Computed values

| Formula | Space group | Functional | Energy relative to the composition-weighted average of K4Cu2SbBi and K4Ag2SbBi in their Amm2 forms [meV atom⁻¹] |
|---|---|---|---|
| AgBiCuK4Sb | Cm | PBEsol+U | 1.671 |